Q: What does PBEsol give for AuAgIn3Sn in Pmm2 (pressurized to 4.5 GPa)?
A: The lowest zone-center optical phonon frequency (negative if imaginary) is 51.82 1/cm.

Task: estimate the WC result for anatase-type ZrO2 in I41/amd (+2.4% biaxial strain in the (110) plane).
Answer: calculated E_gap 3.88 eV
As measured, unstrained ZrO2 (phase not stated) has a band gap of 5.8 eV (indirect).